Formula & Symmetry & Functional & Result \\
\hline
KHC4O4Cl2 & P1 & r²SCAN + spin-orbit coupling & spin-splitting energy ΔE (VB) 0.00 meV; spin splitting of the conduction band 0.00 meV \\
Br8 Na6 Pb1 & Fm$\bar{3}$m, No. 225 & r²SCAN+rVV10 & V$_{zz}$ at the Na nucleus 0.082 ×10²¹ V/m²; Na quadrupolar asymmetry parameter η$_{Q}$ 0.78; Na quadrupolar coupling magnitude 0.206 MHz; position of the highest-frequency peak in the sodium NQR spectrum 0.113 MHz; V$_{zz}$ at the Pb nucleus 0.00 ×10²¹ V/m² \\
CaPb2Sn3Te6 & C2/m & r²SCAN+rVV10 & closest Sn–Te contact distance 3.15 angstrom; closest Ca–Te contact distance 3.19 angstrom; closest Pb–Te contact distance 3.23 angstrom \\
Bi1 Li3 O4 & P4$_{2}$/mnm, No. 136 & r²SCAN + spin-orbit coupling & spin-splitting energy ΔE (VB) 0.00 meV; valence-band spin-splitting constant 0.00 eV Å; spin splitting of the conduction band 0.00 meV; linear spin-splitting coefficient of the conduction band 0.00 eV Å \\